Simulation summary

* self-trapped holes (a peroxide at charge +2) in amorphous Ga-Zn oxide (Ga:Zn = 1:1), on atoms within a few Å of an O site at the top of the valence band, originally bonded to Ga at 1.99 Å, Zn at 2.00 Å, Zn at 2.04 Å, Ga at 2.05 Å, Fermi level at the conduction band minimum, against the perfect film: HSE (remark: a learned potential made the glass; not checked against measurements, and a related check on crystals missed; one site in one model) formation energy at charge +2 4.00 eV